Relaxed structures from a DFT study of SiH4 adsorbed on Si-terminated CoSi2(111) precovered with 3.4 (EtCp) per nm²

They can include metastable forms and reference structures, such as a clean host or a free molecule. Learned potentials proposed many of the starting structures, and made any amorphous part.

A slab (C35Co48H49Si97), relaxed in rev-vdW-DF2 with the first 72 atoms held:
229
Lattice="13.1029 0 0 -6.5515 11.3475 0 0 0 30" pbc="T T F"
Si 4.368 0 6
Si 10.919 0 6
Si 1.092 1.891 6
Si 7.643 1.891 6
Si -2.184 3.783 6
Si 4.368 3.783 6
Si 1.092 5.674 6
Si 7.643 5.674 6
Si -2.184 7.565 6
Si 4.368 7.565 6
Si -5.46 9.456 6
Si 1.092 9.456 6
Co 2.184 0 6.772
Co 8.735 0 6.772
Co -1.092 1.891 6.772
Co 5.46 1.891 6.772
Co 2.184 3.783 6.772
Co 8.735 3.783 6.772
Co -1.092 5.674 6.772
Co 5.459 5.674 6.772
Co -4.368 7.565 6.772
Co 2.184 7.565 6.772
Co -1.092 9.456 6.772
Co 5.459 9.456 6.772
Si 0 0 7.544
Si 6.551 0 7.544
Si 3.276 1.891 7.544
Si 9.827 1.891 7.544
Si 0 3.783 7.544
Si 6.551 3.783 7.544
Si -3.276 5.674 7.544
Si 3.276 5.674 7.544
Si 0 7.565 7.544
Si 6.551 7.565 7.544
Si -3.276 9.456 7.544
Si 3.276 9.456 7.544
Si 2.184 0 9.088
Si 8.735 0 9.088
Si -1.092 1.891 9.088
Si 5.46 1.891 9.088
Si 2.184 3.783 9.088
Si 8.735 3.783 9.088
Si -1.092 5.674 9.088
Si 5.459 5.674 9.088
Si -4.368 7.565 9.088
Si 2.184 7.565 9.088
Si -1.092 9.456 9.088
Si 5.459 9.456 9.088
Co 0 0 9.861
Co 6.551 0 9.861
Co 3.276 1.891 9.861
Co 9.827 1.891 9.861
Co 0 3.783 9.861
Co 6.551 3.783 9.861
Co -3.276 5.674 9.861
Co 3.276 5.674 9.861
Co 0 7.565 9.861
Co 6.551 7.565 9.861
Co -3.276 9.456 9.861
Co 3.276 9.456 9.861
Si 4.368 0 10.633
Si 10.919 0 10.633
Si 1.092 1.891 10.633
Si 7.643 1.891 10.633
Si -2.184 3.783 10.633
Si 4.368 3.783 10.633
Si 1.092 5.674 10.633
Si 7.643 5.674 10.633
Si -2.184 7.565 10.633
Si 4.368 7.565 10.633
Si -5.46 9.456 10.633
Si 1.092 9.456 10.633
Si 6.538 0.004 12.18
Si 13.074 0.003 12.186
Si 3.281 1.917 12.177
Si 9.825 1.881 12.166
Si 0.006 3.79 12.171
Si 6.554 3.762 12.184
Si 3.278 5.67 12.178
Si 9.808 5.675 12.18
Si 0.021 7.581 12.171
Si 6.545 7.57 12.171
Si 3.293 9.43 12.186
Si -3.286 9.477 12.161
Co 4.354 0.017 12.949
Co 1.095 1.893 12.932
Co 10.912 3.774 12.922
Co -2.179 7.58 12.918
Co 7.629 9.465 12.94
Co 7.654 1.86 12.962
Co 4.385 3.805 12.976
Co 1.103 5.681 12.955
Co 7.608 5.67 12.97
Co 4.385 7.537 12.969
Co 1.119 9.489 12.953
Co 4.33 11.338 12.976
Si -4.364 7.577 13.622
Si -1.092 9.469 13.643
Si 2.173 0.012 13.705
Si -1.089 1.894 13.664
Si 5.457 1.901 13.695
Si 2.179 3.789 13.7
Si 8.737 3.774 13.655
Si -1.088 5.678 13.656
Si 2.184 7.561 13.701
Si 5.455 9.448 13.701
Si 8.736 0.004 13.811
Si 5.444 5.675 13.816
Si -2.155 3.774 15.22
Si -2.134 7.584 15.222
Si -5.444 9.484 15.245
Si 4.282 0.015 15.267
Si 10.862 0.025 15.294
Si 1.123 1.879 15.264
Si 7.683 1.856 15.273
Si 4.35 3.838 15.317
Si 1.05 5.67 15.319
Si 7.567 5.7 15.276
Si 4.36 7.519 15.291
Si 1.126 9.496 15.264
Co -1.067 1.904 15.938
Co 8.72 3.791 15.924
Co -1.135 5.67 15.943
Co -4.334 7.57 15.873
Co -1.054 9.457 15.906
Co 5.459 1.918 15.967
Co 2.17 3.753 15.972
Co 2.156 7.59 15.974
Co 5.443 9.449 15.985
Co -4.422 11.343 16.08
Co 8.725 0.036 16.327
Co 5.431 5.716 16.282
Si 9.805 5.673 16.489
Si 6.413 0.004 16.561
Si 13.038 0.002 16.582
Si 6.572 3.754 16.619
Si 3.284 9.404 16.63
Si 6.655 7.665 16.725
Si -3.213 9.412 16.691
Si 3.31 1.933 16.801
Si 9.904 2.024 16.765
Si 0.023 3.781 16.84
Si -0.009 7.587 16.834
Si 3.096 5.668 16.852
C -1.71 5.68 17.923
C -4.449 11.245 18.149
C 5.579 6.404 18.205
C 8.575 0.791 18.274
H 7.556 1.147 18.444
C 5.983 4.986 18.36
H -2.724 5.62 18.422
C -0.926 4.488 18.503
H 4.601 6.768 18.514
C -1.041 6.936 18.482
C -3.594 10.016 18.512
C 2.433 10.766 18.499
C 2.904 1.128 18.587
H 1.554 5.595 18.57
H -1.733 7.784 18.618
C 9.709 1.676 18.713
H -1.572 3.625 18.72
H 5.215 4.287 18.703
C 6.721 7.249 18.686
H 1.69 9.986 18.698
H -5.428 11.202 18.658
C 2.628 5.745 18.783
H -4.147 9.225 19.041
H 2.308 1.869 19.145
C 7.263 5.031 19.086
H -0.467 1.609 19.212
H 5.567 2.089 19.204
H 9.463 2.609 19.238
H 2.553 7.978 19.206
H 6.487 8.18 19.216
C 3.718 10.822 19.199
C 4.083 0.587 19.322
C 10.687 0.77 19.338
C 7.672 6.319 19.299
C -2.441 10.578 19.255
H 3.09 3.626 19.45
H 7.781 4.136 19.433
H -3.493 7.206 19.543
H 4.268 9.94 19.527
C 2.831 6.99 19.569
C 3.119 4.684 19.694
C -0.324 5.086 19.724
C -0.435 6.442 19.749
H -1.649 9.956 19.68
C 11.938 1.255 19.999
C 5.079 1.479 19.993
H 6.693 0.023 20.244
C 8.81 6.762 20.164
H 6.374 10.677 20.305
H 0.138 4.486 20.512
H 9.832 4.85 20.49
H 4.537 2.208 20.624
H 11.697 2.153 20.598
H 0.646 8.094 20.582
C 6.136 0.766 20.834
C 3.385 6.693 20.785
H 8.446 7.598 20.788
C 12.631 0.221 20.881
C 3.564 5.249 20.853
C -0.139 7.375 20.882
H -1.045 7.994 21.042
C 9.387 5.674 21.068
H 6.867 1.486 21.234
H 0.441 0.643 21.326
H 5.805 8.099 21.277
H -4.555 9.748 21.527
H 3.379 8.657 21.625
H 5.68 0.24 21.685
H 3.992 4.714 21.704
H 8.603 5.25 21.715
H -2.922 6.083 21.709
H 5.42 11.234 21.697
C 3.753 7.65 21.878
H 1.152 6.089 22.074
C 0.244 6.696 22.193
C 5.263 7.714 22.153
H 3.018 0.438 22.401
H 5.669 6.715 22.378
H -0.562 6.033 22.542
H -2.388 9.641 22.63
Si -3.715 10.321 22.612
H 3.238 7.352 22.809
H 0.432 7.442 22.979
H 5.483 8.372 23.006
H -4.394 10.095 23.922

A slab (C35Co48H49Si97), relaxed in rev-vdW-DF2 with the first 72 atoms held:
229
Lattice="13.1029 0 0 -6.5515 11.3475 0 0 0 30" pbc="T T F"
Si 4.368 0 6
Si 10.919 0 6
Si 1.092 1.891 6
Si 7.643 1.891 6
Si -2.184 3.783 6
Si 4.368 3.783 6
Si 1.092 5.674 6
Si 7.643 5.674 6
Si -2.184 7.565 6
Si 4.368 7.565 6
Si -5.46 9.456 6
Si 1.092 9.456 6
Co 2.184 0 6.772
Co 8.735 0 6.772
Co -1.092 1.891 6.772
Co 5.46 1.891 6.772
Co 2.184 3.783 6.772
Co 8.735 3.783 6.772
Co -1.092 5.674 6.772
Co 5.459 5.674 6.772
Co -4.368 7.565 6.772
Co 2.184 7.565 6.772
Co -1.092 9.456 6.772
Co 5.459 9.456 6.772
Si 0 0 7.544
Si 6.551 0 7.544
Si 3.276 1.891 7.544
Si 9.827 1.891 7.544
Si 0 3.783 7.544
Si 6.551 3.783 7.544
Si -3.276 5.674 7.544
Si 3.276 5.674 7.544
Si 0 7.565 7.544
Si 6.551 7.565 7.544
Si -3.276 9.456 7.544
Si 3.276 9.456 7.544
Si 2.184 0 9.088
Si 8.735 0 9.088
Si -1.092 1.891 9.088
Si 5.46 1.891 9.088
Si 2.184 3.783 9.088
Si 8.735 3.783 9.088
Si -1.092 5.674 9.088
Si 5.459 5.674 9.088
Si -4.368 7.565 9.088
Si 2.184 7.565 9.088
Si -1.092 9.456 9.088
Si 5.459 9.456 9.088
Co 0 0 9.861
Co 6.551 0 9.861
Co 3.276 1.891 9.861
Co 9.827 1.891 9.861
Co 0 3.783 9.861
Co 6.551 3.783 9.861
Co -3.276 5.674 9.861
Co 3.276 5.674 9.861
Co 0 7.565 9.861
Co 6.551 7.565 9.861
Co -3.276 9.456 9.861
Co 3.276 9.456 9.861
Si 4.368 0 10.633
Si 10.919 0 10.633
Si 1.092 1.891 10.633
Si 7.643 1.891 10.633
Si -2.184 3.783 10.633
Si 4.368 3.783 10.633
Si 1.092 5.674 10.633
Si 7.643 5.674 10.633
Si -2.184 7.565 10.633
Si 4.368 7.565 10.633
Si -5.46 9.456 10.633
Si 1.092 9.456 10.633
Si 6.539 0.004 12.18
Si 13.075 0.004 12.186
Si 3.281 1.918 12.177
Si 9.825 1.881 12.166
Si 0.007 3.791 12.171
Si 6.554 3.763 12.184
Si 3.279 5.67 12.178
Si 9.809 5.676 12.18
Si 0.022 7.582 12.171
Si 6.545 7.57 12.171
Si 3.293 9.43 12.186
Si -3.286 9.477 12.161
Co 4.355 0.018 12.949
Co 1.096 1.894 12.932
Co 10.913 3.775 12.921
Co -2.178 7.581 12.918
Co 7.63 9.466 12.94
Co 7.655 1.86 12.962
Co 4.385 3.806 12.976
Co 1.104 5.682 12.955
Co 7.609 5.671 12.97
Co 4.385 7.537 12.969
Co 1.12 9.489 12.953
Co 4.331 11.339 12.975
Si -4.364 7.577 13.622
Si -1.091 9.47 13.643
Si 2.174 0.013 13.705
Si -1.088 1.895 13.663
Si 5.458 1.901 13.695
Si 2.181 3.79 13.701
Si 8.738 3.775 13.654
Si -1.087 5.679 13.656
Si 2.185 7.562 13.701
Si 5.456 9.449 13.701
Si 8.737 0.005 13.811
Si 5.445 5.676 13.815
Si -2.153 3.775 15.22
Si -2.132 7.586 15.222
Si -5.441 9.487 15.246
Si 4.284 0.017 15.268
Si 10.864 0.026 15.293
Si 1.125 1.881 15.264
Si 7.686 1.858 15.272
Si 4.352 3.839 15.317
Si 1.052 5.671 15.32
Si 7.569 5.702 15.275
Si 4.362 7.519 15.291
Si 1.127 9.497 15.264
Co -1.066 1.905 15.937
Co 8.723 3.793 15.923
Co -1.133 5.672 15.942
Co -4.332 7.572 15.872
Co -1.052 9.458 15.907
Co 5.462 1.919 15.967
Co 2.172 3.755 15.973
Co 2.158 7.591 15.974
Co 5.445 9.45 15.985
Co 2.132 -0.001 16.08
Co 8.727 0.038 16.327
Co 5.434 5.717 16.282
Si 9.807 5.675 16.488
Si 6.416 0.005 16.561
Si 13.04 0.003 16.583
Si 6.575 3.756 16.619
Si 3.286 9.406 16.629
Si 6.658 7.666 16.725
Si -3.212 9.414 16.691
Si 3.314 1.935 16.802
Si 9.906 2.026 16.764
Si 0.025 3.782 16.838
Si -0.007 7.588 16.834
Si 3.098 5.67 16.854
C -1.709 5.682 17.923
C -4.446 11.255 18.15
C 5.584 6.404 18.204
C 8.579 0.793 18.274
H 7.559 1.146 18.445
C 5.989 4.986 18.358
H -2.722 5.622 18.422
C -0.924 4.489 18.5
H 4.606 6.767 18.515
C -1.038 6.937 18.483
C -3.596 10.023 18.511
C 2.44 10.769 18.498
C 2.912 1.135 18.589
H 1.561 5.592 18.578
H -1.73 7.785 18.62
C 9.711 1.681 18.712
H -1.571 3.626 18.717
H 5.221 4.286 18.702
C 6.724 7.25 18.685
H 1.699 9.988 18.699
H -5.425 11.215 18.66
C 2.635 5.753 18.787
H -4.153 9.233 19.039
H 2.32 1.879 19.149
C 7.268 5.032 19.085
H -0.464 1.619 19.209
H 5.581 2.083 19.206
H 9.463 2.613 19.235
H 2.545 7.989 19.188
H 6.489 8.181 19.216
C 3.726 10.828 19.197
C 4.089 0.588 19.323
C 10.692 0.778 19.337
C 7.677 6.32 19.298
C -2.441 10.579 19.255
H 7.787 4.138 19.433
H 3.114 3.644 19.475
H -3.491 7.213 19.542
H 4.279 9.947 19.523
C 2.832 7.007 19.561
C 3.136 4.705 19.707
C -0.321 5.085 19.721
C -0.431 6.441 19.748
H -1.651 9.953 19.678
C 11.941 1.266 19.997
C 5.09 1.474 19.994
H 6.696 0.009 20.241
C 8.814 6.765 20.163
H 6.379 10.692 20.313
H 0.143 4.483 20.507
H 9.84 4.854 20.484
H 4.552 2.206 20.626
H 11.698 2.167 20.592
H 0.648 8.093 20.583
C 6.144 0.754 20.833
C 3.391 6.726 20.777
H 8.448 7.599 20.789
C 12.635 0.238 20.884
C 3.582 5.284 20.858
C -0.134 7.372 20.883
H -1.042 7.987 21.047
C 9.395 5.677 21.065
H 6.878 1.468 21.235
H 0.444 0.663 21.327
H 5.799 8.158 21.257
H -4.571 9.761 21.517
H 3.367 8.698 21.598
H 5.684 0.227 21.683
H 4.016 4.761 21.713
H 8.614 5.251 21.713
H -2.913 6.087 21.703
H 5.424 11.254 21.701
C 3.75 7.697 21.861
H 1.165 6.086 22.067
C 5.259 7.777 22.137
C 0.255 6.689 22.191
H 3.033 0.42 22.424
H 5.674 6.785 22.373
H -0.548 6.022 22.54
H -2.399 9.605 22.604
Si -3.718 10.302 22.608
H 3.238 7.403 22.795
H 0.443 7.434 22.979
H 5.473 8.447 22.983
H -4.391 10.059 23.917

A slab (C35Co48H49Si97), relaxed in rev-vdW-DF2 with the first 72 atoms held:
229
Lattice="13.1029 0 0 -6.5515 11.3475 0 0 0 30" pbc="T T F"
Si 4.368 0 6
Si 10.919 0 6
Si 1.092 1.891 6
Si 7.643 1.891 6
Si -2.184 3.783 6
Si 4.368 3.783 6
Si 1.092 5.674 6
Si 7.643 5.674 6
Si -2.184 7.565 6
Si 4.368 7.565 6
Si -5.46 9.456 6
Si 1.092 9.456 6
Co 2.184 0 6.772
Co 8.735 0 6.772
Co -1.092 1.891 6.772
Co 5.46 1.891 6.772
Co 2.184 3.783 6.772
Co 8.735 3.783 6.772
Co -1.092 5.674 6.772
Co 5.459 5.674 6.772
Co -4.368 7.565 6.772
Co 2.184 7.565 6.772
Co -1.092 9.456 6.772
Co 5.459 9.456 6.772
Si 0 0 7.544
Si 6.551 0 7.544
Si 3.276 1.891 7.544
Si 9.827 1.891 7.544
Si 0 3.783 7.544
Si 6.551 3.783 7.544
Si -3.276 5.674 7.544
Si 3.276 5.674 7.544
Si 0 7.565 7.544
Si 6.551 7.565 7.544
Si -3.276 9.456 7.544
Si 3.276 9.456 7.544
Si 2.184 0 9.088
Si 8.735 0 9.088
Si -1.092 1.891 9.088
Si 5.46 1.891 9.088
Si 2.184 3.783 9.088
Si 8.735 3.783 9.088
Si -1.092 5.674 9.088
Si 5.459 5.674 9.088
Si -4.368 7.565 9.088
Si 2.184 7.565 9.088
Si -1.092 9.456 9.088
Si 5.459 9.456 9.088
Co 0 0 9.861
Co 6.551 0 9.861
Co 3.276 1.891 9.861
Co 9.827 1.891 9.861
Co 0 3.783 9.861
Co 6.551 3.783 9.861
Co -3.276 5.674 9.861
Co 3.276 5.674 9.861
Co 0 7.565 9.861
Co 6.551 7.565 9.861
Co -3.276 9.456 9.861
Co 3.276 9.456 9.861
Si 4.368 0 10.633
Si 10.919 0 10.633
Si 1.092 1.891 10.633
Si 7.643 1.891 10.633
Si -2.184 3.783 10.633
Si 4.368 3.783 10.633
Si 1.092 5.674 10.633
Si 7.643 5.674 10.633
Si -2.184 7.565 10.633
Si 4.368 7.565 10.633
Si -5.46 9.456 10.633
Si 1.092 9.456 10.633
Si 6.542 0.005 12.179
Si 13.073 0.004 12.186
Si 3.283 1.919 12.177
Si 9.825 1.882 12.167
Si 0.005 3.793 12.169
Si 6.556 3.761 12.185
Si 3.279 5.671 12.178
Si 9.81 5.676 12.181
Si 0.022 7.584 12.172
Si 6.545 7.567 12.17
Si 3.293 9.431 12.186
Si -3.284 9.477 12.161
Co 4.36 0.019 12.945
Co 1.095 1.896 12.927
Co 10.912 3.776 12.923
Co -2.178 7.582 12.921
Co 7.629 9.464 12.934
Co 7.655 1.859 12.966
Co 4.387 3.807 12.978
Co 1.103 5.684 12.954
Co 7.61 5.669 12.969
Co 4.385 7.537 12.971
Co 1.12 9.491 12.955
Co 4.33 11.34 12.98
Si -4.365 7.576 13.62
Si -1.091 9.471 13.65
Si 2.176 0.012 13.689
Si -1.088 1.896 13.664
Si 5.458 1.901 13.702
Si 2.18 3.791 13.693
Si 8.738 3.774 13.662
Si -1.088 5.679 13.659
Si 2.185 7.563 13.701
Si 5.457 9.448 13.697
Si 8.736 0.005 13.818
Si 5.447 5.676 13.816
Si -2.153 3.773 15.223
Si -2.131 7.586 15.225
Si -5.441 9.478 15.235
Si 4.29 0.017 15.262
Si 10.857 0.029 15.3
Si 1.124 1.888 15.255
Si 7.683 1.853 15.28
Si 4.355 3.842 15.32
Si 1.048 5.679 15.318
Si 7.573 5.695 15.275
Si 4.363 7.52 15.292
Si 1.122 9.502 15.268
Co -1.064 1.903 15.938
Co 8.726 3.786 15.933
Co -1.135 5.672 15.948
Co -4.332 7.566 15.87
Co -1.055 9.461 15.917
Co 5.459 1.921 15.976
Co 2.17 3.765 15.961
Co 2.157 7.595 15.973
Co 5.444 9.454 15.98
Co -4.418 11.343 16.046
Co 8.723 0.037 16.346
Co 5.441 5.719 16.283
Si 9.806 5.669 16.497
Si 6.409 0.007 16.584
Si 13.052 0.001 16.568
Si 6.578 3.753 16.63
Si 3.286 9.406 16.63
Si 6.659 7.672 16.723
Si -3.219 9.415 16.688
Si 3.301 1.935 16.778
Si 9.911 2.021 16.781
Si 0.025 3.783 16.837
Si 3.102 5.675 16.844
Si -0.007 7.589 16.835
C -1.707 5.678 17.931
C -4.524 11.253 18.108
C 5.587 6.409 18.204
C 8.599 0.785 18.303
C 6.005 4.997 18.369
H -2.718 5.619 18.434
C 2.819 1.139 18.548
H 7.585 1.151 18.483
C -0.918 4.486 18.509
H 4.606 6.764 18.511
C -1.033 6.934 18.486
C -3.677 10.028 18.495
C 2.444 10.753 18.509
H 1.556 5.613 18.558
H -1.723 7.784 18.623
H -5.506 11.212 18.614
C 9.751 1.653 18.733
H -1.561 3.62 18.73
H 5.242 4.295 18.718
C 6.717 7.27 18.685
H 1.695 9.979 18.713
C 2.632 5.744 18.775
H -4.243 9.232 19
H 2.207 1.892 19.074
C 7.284 5.06 19.095
H -0.43 1.574 19.187
H 5.457 2.107 19.225
H 2.599 7.972 19.226
H 6.468 8.199 19.213
C 3.741 10.788 19.19
C 3.971 0.605 19.325
C 10.73 0.728 19.334
H 9.524 2.581 19.273
C 7.679 6.353 19.305
C -2.552 10.596 19.274
H 3.064 3.611 19.407
H 7.814 4.172 19.443
H -3.487 7.242 19.535
H 4.284 9.895 19.503
C 2.859 6.974 19.576
C 3.11 4.664 19.668
C -0.312 5.085 19.727
C -0.42 6.442 19.75
H -1.775 9.977 19.729
C 12 1.185 19.979
C 4.95 1.504 20.008
C 8.816 6.812 20.164
H 6.397 10.573 20.194
H 6.582 0.079 20.28
H 0.155 4.486 20.512
H 9.833 4.902 20.514
H 11.778 2.059 20.621
H 4.396 2.236 20.624
H 0.678 8.089 20.566
C 12.72 0.116 20.801
C 3.572 5.205 20.831
C 3.417 6.652 20.783
H 8.456 7.661 20.776
C 5.988 0.794 20.869
C -0.109 7.379 20.876
H -1.01 8.006 21.04
C 9.391 5.735 21.083
H 0.569 0.5 21.196
H 6.684 1.523 21.311
H 5.908 7.882 21.331
H 3.511 8.616 21.605
H 5.511 0.234 21.689
H 3.999 4.652 21.671
H 8.607 5.321 21.736
H -2.916 6.15 21.717
H 5.553 11.132 21.651
C 3.814 7.593 21.88
H 1.859 10.451 21.892
H 9.296 1.378 22.012
H 1.181 6.085 22.06
C 0.28 6.703 22.187
C 5.315 7.566 22.201
H -0.529 6.05 22.549
H 5.647 6.553 22.475
Si 9.025 0.129 22.779
H 3.252 7.34 22.798
H 0.486 7.451 22.966
H 5.55 8.239 23.039
H 3.752 10.947 23.335
H 8.096 0.433 23.905
